First-principles data

Q: What does rev-vdW-DF2 give for Al at the Ge position (site 1 of 2) in monoclinic ordered Ge0.75Si0.25O2 (C2/m) (site fraction 1/9) (remark: doubtful: it includes the strain energy of another functional's geometry)?
A: The ΔE_sub is -2.5 eV.